First-principles data

Task: estimate the Stillinger-Weber (force field) result for ordered Cd0.625Hg0.375S0.875Se0.125 (R3m, rhombohedral) (+1.5% uniaxial strain along [0001]).
Answer: volume 25.5 Å³/atom

Q: What does PBE give for HfTi2 (C2/m, monoclinic)?
A: The volume is 19.1 Å³/atom.